Within PBE+D3(BJ), niobia in P2_1/m is found to have a frequency of the lowest Γ-point optical mode (negative values denote imaginary frequencies) of 88.80 cm-1.
Co2PdNiGe4 in Pm was studied in PET-OMat-S (machine-learned potential), where its frequency of the lowest Γ-point optical mode (negative values denote imaginary frequencies) equals 93.40 cm-1.
Within PET-MAD-S 1.6 (machine-learned potential), GeBiInSe4 in I-4m2 is found to have a frequency of the lowest Γ-point optical mode (negative values denote imaginary frequencies) of -119.7 cm-1.
Within PET-MAD-S 1.6 (machine-learned potential), Sn2Si2CGe3 in R3m is found to have a frequency of the lowest Γ-point optical mode (negative values denote imaginary frequencies) of 41.59 cm-1.
Within GFN1-xTB (tight binding), ordered Ga0.75Al0.25As in I-42m (ε_biax = +0.5% in the (100) plane) is found to have a frequency of the lowest Γ-point optical mode (negative values denote imaginary frequencies) of 58.97 cm-1.
TiGeO4 in F-43m (under an applied pressure of 4.5 GPa) was studied in DFT (r2SCAN), where its frequency of the lowest Γ-point optical mode (negative values denote imaginary frequencies) equals -128.7 cm-1.
WMo5N6 in C2/m was studied in PET-MAD-S 1.6 (machine-learned potential), where its frequency of the lowest Γ-point optical mode (negative values denote imaginary frequencies) equals 98.48 cm-1.
AlC in P6_3/mmc was studied in vdW-DF2, where its frequency of the lowest Γ-point optical mode (negative values denote imaginary frequencies) equals 121.5 cm-1.
Within DFT-PBE, half-Heusler YPdBi in F-43m is found to have a frequency of the lowest Γ-point optical mode (negative values denote imaginary frequencies) of 122.1 cm-1.
Ru2Ni3Zn in P4/mmm was studied in MACE-MPA-0 (machine-learned potential), where its frequency of the lowest Γ-point optical mode (negative values denote imaginary frequencies) equals 52.44 cm-1.
hcp elemental iron (ε_biax = +0.5% in the (0001) plane) was studied in optB88-vdW, where its frequency of the lowest Γ-point optical mode (negative values denote imaginary frequencies) equals 209.1 cm-1.
Within DFT (LDA), Al3P2As in P3m1 (uniaxial [0001] strain of +1.5%, laterally clamped) is found to have a frequency of the lowest Γ-point optical mode (negative values denote imaginary frequencies) of 80.02 cm-1.